{"formula": "ZrTi2N4", "sg": "Cmcm", "xc": "r2SCAN", "magnetic moment per atom [Bohr magnetons per atom]": 0.00}
{"formula": "(21-31) rhombohedral Al1 Lu3 O6 surface", "sg": "No. 148", "xc": "r2SCAN", "surface formation energy [J/m2]": 1.46}